Computed values

formula	system	method	remark	result
strontium-doped ZrO$_{2}$ in the polar Pca2_1 phase, Sr on 6.25% of cation sites with compensating V_O on 3.12% of O sites	(001) film, 0% biaxial strain, one Zr$_{30}$Sr$_{2}$O$_{62}$ SQS	r²SCAN+rVV10	-	Born effective charge Z* of Sr (average) 2.64 e; Born effective charge Z* of Zr (average) 5.32 e; Born effective charge Z* of O (average) -2.66 e
strontium-doped HfO$_{2}$ in the polar Pca2_1 phase, Sr on 3.12% of cation sites with compensating V_O on 1.56% of O sites	(001) film, -1% biaxial strain, one Hf$_{31}$SrO$_{63}$ SQS	r²SCAN+rVV10	-	Born effective charge Z* of Sr (average) 2.67 e; Born effective charge Z* of Hf (average) 5.17 e; Born effective charge Z* of O (average) -2.59 e
tetragonal (P42/nmc) ZrO2 with Sr on 9.38% of the cation sites and compensating vacancies on 4.69% of the O sites	stress-free, one quasi-random Zr29Sr3O61 cell	r²SCAN+rVV10	the tetragonal cell is distorted, and is tetragonal only on average; the cell is held, and may deform if free; nearer to cubic than to tetragonal	Born effective charge Z* of Sr (average) 2.59 e; Born effective charge Z* of Zr (average) 5.35 e; Born effective charge Z* of O (average) -2.67 e
monoclinic (P21/c) Hf0.75Zr0.25O2 with Sr on 3.12% of the cation sites and compensating vacancies on 1.56% of the O sites	stress-free, one quasi-random Hf23Zr8SrO63 cell	r²SCAN+rVV10	-	Born effective charge Z* of Sr (average) 2.67 e; Born effective charge Z* of Hf (average) 5.14 e; Born effective charge Z* of Zr (average) 5.20 e; Born effective charge Z* of O (average) -2.58 e